Calculated properties

Q: What does PET-MAD-S 1.6 (machine-learned potential) give for Ti4GaPb (P-6m2)?
A: The elastic modulus C44 is 44.72 GPa, the Poisson's ratio ν_H in the Hill approximation is 0.297, the longitudinal wave velocity of the polycrystalline aggregate is 4.880 km s⁻¹, the transverse elastic wave velocity in the polycrystal is 2.621 km s⁻¹ and the Debye characteristic temperature from elastic data is 334.8 K.